With r²SCAN+U+rVV10, we obtain for KMnO2 (space group P2_1/m, no. 11) a crystallographic density D_x of 3.99 g/cm^3 and a decomposition energy (negative if stable) of 7 meV per atom.
Calculations on Pa3Ge (space group Pm-3m) with r2SCAN yield a crystallographic density D_x of 14.19 g/cm^3, a crystal binding energy relative to isolated atoms of 6.07 eV per atom and a DOS at E_F of 1.87 per eV per atom.
With r2SCAN, we obtain for CaZn2Si2 (space group I4/mmm, no. 139) a crystallographic density D_x of 4.22 g/cm^3, a decomposition energy (negative if stable) of 10 meV per atom, a crystal binding energy relative to isolated atoms of 3.21 eV per atom and a DOS at E_F of 0.15 per eV per atom.
With r²SCAN+rVV10, we obtain for Mn3SnSe5 (space group C2221) a crystallographic density D_x of 5.70 g/cm^3, a decomposition energy (negative if stable) of 58 meV per atom, a crystal binding energy relative to isolated atoms of 3.75 eV per atom and a DOS at E_F of 0.11 per eV per atom.
Calculations on Hg3TaF6 (space group P-31m, no. 162) with r²SCAN+rVV10 yield a crystallographic density D_x of 9.08 g/cm^3, a decomposition energy (negative if stable) of -12 meV per atom, a crystal binding energy relative to isolated atoms of 4.02 eV per atom and a DOS at E_F of 0.08 per eV per atom.
With r²SCAN+rVV10, we obtain for LuTaO4 (space group I4_1/a, no. 88) a crystallographic density D_x of 9.92 g/cm^3, a decomposition energy (negative if stable) of 13 meV per atom and a crystal binding energy relative to isolated atoms of 7.62 eV per atom. Measurements on LuTaO4 (phase not stated) find a density of 9.75 g/cm³.
Calculations on BaMgAg (space group Pnma, no. 62) with PBE yield a crystallographic density D_x of 4.77 g/cm^3, a decomposition energy (negative if stable) of -13 meV per atom, a crystal binding energy relative to isolated atoms of 2.20 eV per atom and a DOS at E_F of 0.82 per eV per atom.
Calculations on TlLu2AsSe2 (space group P-3m1, no. 164) with r2SCAN yield a crystallographic density D_x of 8.27 g/cm^3, a decomposition energy (negative if stable) of 4 meV per atom and a crystal binding energy relative to isolated atoms of 4.69 eV per atom.
Calculations on RaIn2Po4 (space group I422, no. 97) with r2SCAN yield a crystallographic density D_x of 7.17 g/cm^3, a decomposition energy (negative if stable) of 9 meV per atom and a crystal binding energy relative to isolated atoms of 2.90 eV per atom.
With r2SCAN, we obtain for RhNbO4 (space group Cmcm, no. 63) a crystallographic density D_x of 6.48 g/cm^3 and a crystal binding energy relative to isolated atoms of 5.91 eV per atom.
With r²SCAN+rVV10, we obtain for Li2PdO2 (space group Immm) a crystallographic density D_x of 4.97 g/cm^3, a decomposition energy (negative if stable) of -25 meV per atom and a crystal binding energy relative to isolated atoms of 4.19 eV per atom. Experiment gives Li2PdO2 (Immm) a density of 4.85 g/cm³ (Li2CuO2 type, single crystal, X-ray density, single-crystal X-ray diffraction).
With r2SCAN, we obtain for Hf2Sn3O10 (space group C2/m, no. 12) a crystallographic density D_x of 7.97 g/cm^3 and a crystal binding energy relative to isolated atoms of 5.91 eV per atom.